DFT results

We ran r²SCAN+rVV10 on cubic PrCd(100)/cubic KF(100) (remark: this method failed a lab check: work of separation) and found that its work per unit area to separate the interface into two free surfaces is 0.703 J/m^2.